{"compound": "TiHfGe", "space_group": "P4/nmm", "method": "r²SCAN", "crystallographic density D_x [g/cc]": 9.057, "mean distance to the closest neighbouring atom [Å]": 2.655, "lattice parameter along the a axis [Å]": 3.882, "c lattice constant [Å]": 7.276, "Hf-site bond length averaged over the 8 nearest neighbours [Å]": 2.799}
{"compound": "ordered Cs0.5K0.5LiS", "space_group": "P4mm", "method": "r²SCAN", "crystallographic density D_x [g/cc]": 2.828, "mean distance to the closest neighbouring atom [Å]": 2.779, "lattice parameter along the a axis [Å]": 4.359, "c lattice constant [Å]": 7.727, "S-site bond length averaged over the 4 nearest neighbours [Å]": 2.532}
{"compound": "HgPbSe2", "space_group": "Cm", "system": "under 4 GPa", "method": "r²SCAN", "crystallographic density D_x [g/cc]": 8.812, "mean distance to the closest neighbouring atom [Å]": 2.634, "Pb-site bond length averaged over the 4 nearest neighbours [Å]": 2.987}
{"compound": "CaRhO6I", "space_group": "P312", "method": "r²SCAN", "crystallographic density D_x [g/cc]": 5.231, "mean distance to the closest neighbouring atom [Å]": 1.973, "lattice parameter along the a axis [Å]": 5.178, "c lattice constant [Å]": 5.003, "Ca-site bond length averaged over the 6 nearest neighbours [Å]": 2.370}